Task: estimate the PBE result for Cu (copper) (remark: doubtful).
Answer: bulk modulus 142 GPa
Experiment gives it a bulk modulus of 137 GPa (fcc).

Task: estimate the MACE-MPA-0 (machine-learned potential) result for Sr2HfSnO6 (Fm-3m).
Answer: volume 13.9 Å³/atom

Q: What does PBEsol give for Ba$_{3}$RhNbO$_{7}$ (I4mm, No. 107) (remark: doubtful)?
A: The density of states within about 0.4 eV of the Fermi level is 0.225 states/eV per atom.

Q: What does rSCAN give for SrCaZr2O6 (P4/mmm)?
A: The electron effective mass is 0.52 m_e.

Task: estimate the PBEsol result for HfTaN$_{2}$ (R3m, No. 160) (lattice parameters set to HfZrN$_{2}$ values).
Answer: resistivity times mean free path, ρλ (in the basal plane) 12.65 10⁻¹⁶ Ω m² and resistivity times mean free path, ρλ (along c) 11.28 10⁻¹⁶ Ω m²

Q: What does AM05 give for cubic lanthanum cobaltite (Pm$\bar{3}$m, No. 221)?
A: The density of states within about 0.2 eV of the Fermi level is 0.910 states/eV per atom and the spin polarisation near the Fermi level is -81.40 %.

Task: estimate the PBEsol result for In$_{2}$GaAlN$_{4}$ (P3m1, No. 156) (ordered, space group P3m1, 10% unlike pairs).
Answer: energy relative to the P3m1 order with 20% unlike pairs -4.125 meV/atom

Q: What does r2SCAN give for Al$_{2}$PAs (P$\bar{4}$m2, No. 115)?
A: The energy relative to the R3m order is -1.465 meV/atom.